CCSD(T)//PBE0-D3(BJ) gives the gas-phase reaction Al(tBu)3 + HF → Al(tBu)2F + isobutane a reaction enthalpy at 298 K of -221.5 kJ/mol. PBE0-D3(BJ)//ωB97X-D3(BJ) gives the bimolecular gas-phase addition step HCl + MoO2Cl2 → MoO(OH)Cl3 (remark: not checked against measurements) a reaction enthalpy at 298 K of 1.6 kJ/mol. rev-vdW-DF2//PBE0-D3(BJ) predicts that the gas-phase reaction CoCl2 → CoCl + Cl has a reaction enthalpy at 298 K of 403.6 kJ/mol. CCSD(T)//ωB97X-D3(BJ) predicts that the gas-phase protolysis InF3 + N2H4 → In(NH2NH)F2 + HF has a reaction enthalpy at 298 K of 24.6 kJ/mol.